- hexagonal Ca3PdGa3Si2 (P-62m, no. 189): r2SCAN mean Bader effective charge QB of Ca 1.33 e, mean Bader effective charge QB of Pd -1.11 e, mean Bader effective charge QB of Ga -0.10 e, mean Bader effective charge QB of Si -1.29 e
- tetragonal Mg5RhAg (P4/mmm, no. 123): r2SCAN elastic constant C11 106 GPa, elastic constant C12 26.3 GPa, elastic constant C13 49.7 GPa, elastic constant C33 79.2 GPa, elastic constant C44 29.4 GPa, elastic constant C66 19.3 GPa
- tetragonal HfMn3Pt12 (P4/mmm, no. 123): r2SCAN minimum Mn–Pt interatomic distance 2.75 Å, closest Pt–Pt contact distance 2.76 Å, minimum Hf–Pt interatomic distance 2.79 Å
- orthorhombic La2Cu3Sn (Fmmm, no. 69): r2SCAN closest Cu–Cu contact distance 2.49 Å, minimum Cu–Sn interatomic distance 2.63 Å, minimum La–Cu interatomic distance 3.11 Å
- EuMgPb (Pnma): r2SCAN mean Bader atomic volume of europium 24.1 Å³, mean Bader atomic volume of magnesium 9.7 Å³, mean Bader atomic volume of lead 53.6 Å³
- hexagonal ScAu2Ga (P6_3/mmc, no. 194): r2SCAN mean Bader atomic volume of scandium 11.2 Å³, mean Bader atomic volume of gold 23.4 Å³, mean Bader atomic volume of gallium 15.7 Å³
- rhombohedral Tl4Dy3ScS8 (R-3m, no. 166): HSE06 (remark: 4f levels left out) theoretical band gap Eg 1.74 eV
- cubic Ra2CeIrO6 (Fm-3m, no. 225): r2SCAN V/N 15.4 A^3/atom
- tetragonal Pt2AuGa2 (P4/mbm, no. 127): r2SCAN spectral width of the indefinite-permittivity range 0.00 eV, average interband ε₂ between 800 and 2500 nm 25
- orthorhombic ReF6: r²SCAN+rVV10 E_f -2.36 eV/atom
- monoclinic Ag2ScO4 (C2/c, no. 15): r2SCAN magnetization M 0.00 Bohr magnetons per atom
- monoclinic La2Pt3Al9 (C2/c, no. 15): r2SCAN DOS at the Fermi level (SOC included) 0.35 per eV per atom, E_coh (SOC) 4.84 eV/atom